Formula & Case & Theory & Remark & Quadrupole coupling eQVzz/h of ⁶⁹Ga [MHz] & Net spin on the atom (in its Voronoi cell) [electrons] \\
\hline
GaN & $\mathrm{Pt_{Ga}}$ defect, charge +1, spin 1, about Cs symmetry, nucleus: Ga with 4 N at 1.93 to 1.99 Å, 3.16 Å from the atom with the most spin, mean of 2 alike & r2SCAN on HSE06 geometries & the ground state is unsure & 17.3 & -0.001 \\